{"compound": "trigonal CrTi2SiC4", "space_group": "P3m1, trigonal", "method": "r2SCAN meta-GGA", "largest spin moment on one atom [μB]": 1.873}
{"compound": "cubic scandium niobium oxide (Sc3NbO)", "space_group": "Pm-3m, cubic", "method": "DFT-LDA", "bulk modulus [GPa]": 123}
{"compound": "tetragonal lithium indium gallium selenide (Li2InGaSe4)", "space_group": "I-4, tetragonal", "method": "PET-OMat-S+D3(BJ) (machine-learned potential)", "shear modulus (Hill average) [GPa]": 15.95, "Young's modulus (Hill average) [GPa]": 42.00, "elastic constant C11 [GPa]": 50.37, "elastic constant C12 [GPa]": 29.00, "elastic constant C13 [GPa]": 33.17, "elastic constant C33 [GPa]": 53.57}
{"compound": "rhombohedral GeSb2Te4", "space_group": "R3m, rhombohedral", "system": "+2% biaxial strain parallel to (0001)", "method": "rVV10", "lowest optical phonon at the zone centre (negative if imaginary) [cm⁻¹]": 31.07}